Computed values

PBE+D3(BJ) predicts that TiWS3Se (space group P3m1) (+1.5% biaxial strain in the (0001) plane) has a strain energy E$_s$ of 5.648 meV atom⁻¹ and a mean in-plane stress σ$_∥$ (positive = tensile) of 3.338 GPa. WC gives VW$_3$S$_8$ (space group Imm2, orthorhombic) (remark: doubtful: it includes the strain energy of another functional's geometry) an enthalpy of formation of -1.07 eV/atom. DFT-PBEsol gives beta-cobalt a net magnetic moment μ of 1.62 μB/atom. Measurements on Co (Fm-3m) find a saturation moment per atom of 1.7 μB (fcc, approximate value). MACE-MPA-0 (machine-learned potential) predicts that CrMnAs2 (space group Pmc21) has a Hill shear modulus of 69.29 GPa, a Young's modulus E in the Hill approximation of 150.2 GPa, a ν$_{VRH}$ of 0.084, a longitudinal wave speed c$_L$ in a polycrystal of 4.635 km/s, a speed of sound (shear waves, polycrystal) of 3.124 km/s and a θ$_D$ from elastic constants of 411.6 K. MACE-MPA-0 (machine-learned potential) gives Au$_2$GeO$_2$ (space group C2/c, monoclinic) (remark: without LO-TO splitting) a maximum zone-center phonon frequency (no LO-TO splitting) of 407 cm⁻¹. DFT-r2SCAN predicts that Hf$_5$ZrN$_6$ (space group P2/m, monoclinic) (+1% uniaxial strain along [010]) has a maximum distance from N to its first-shell neighbors of 2.316 Å and a mean transverse strain ε$_{trans}$ of -0.282 %. DFT-PBEsol gives Ga2B3P5 (space group Imm2) (-1.2% uniaxial strain along [001]) a strain energy E$_s$ of 1.324 meV atom⁻¹ and a uniaxial stress σ (positive in tension) of -2.406 GPa. DFT-r2SCAN predicts that TiW$_3$Co$_8$ (space group P$\bar{4}$m2, tetragonal) (remark: doubtful) has a volume per atom of 12.4 Å³/atom. DFT-PBE gives Lu$_2$Co$_2$Al (space group Fdd2, orthorhombic) a net magnetic moment μ of 0.00 μB/atom. DFT-PBE predicts that Ge$_2$SeTe (space group R$\bar{3}$m, rhombohedral) has a volume per atom of 24.7 Å³/atom. DFT (LDA) predicts that Hf$_2$ZrTi$_2$N$_5$ (space group R3m, rhombohedral) (+0.75% biaxial strain in the (0001) plane) has a mean density of states in a window of roughly ±0.2 eV centred on E$_F$ of 0.340 states/eV per atom, a strain energy E$_s$ of 1.837 meV atom⁻¹ and a mean in-plane stress σ$_∥$ (positive = tensile) of 3.827 GPa. DFT (LDA) gives a sheet of ZrSnS4 an average distance from each atom to its closest neighbor of 2.526 Å, an out-of-plane distance between the outermost atoms of 2.916 Å, a unit cell dimension a of 3.594 Å, a b-axis lattice constant of 6.319 Å and an avg. NN distance at the Zr site (6 neighbors) of 2.544 Å. PET-OMAD-S+D3(BJ) (machine-learned potential) gives K$_2$Na$_2$OI$_2$ (space group I4/mmm, tetragonal) (+2.4% biaxial strain in the (001) plane) a strain energy E$_s$ of 3.629 meV atom⁻¹ and a mean in-plane stress σ$_∥$ (positive = tensile) of 0.806 GPa. LAK predicts that PtNi$_3$Ge$_4$ (space group P4/mmm, tetragonal) has a volume per atom of 14.0 Å³/atom. DFT-PBEsol predicts that MnFeCoNi$_5$ (space group Pmm2, orthorhombic) (-0.5% biaxial strain in the (001) plane) has a net magnetic moment μ of 1.29 μB/atom. DFT (LDA) gives LiGaSSe (space group P3m1, trigonal) (+2% biaxial strain in the (0001) plane) a mean density of states in a window of roughly ±0.2 eV centred on E$_F$ of 0.182 states/eV per atom, a strain energy E$_s$ of 3.652 meV atom⁻¹ and a mean in-plane stress σ$_∥$ (positive = tensile) of 1.416 GPa.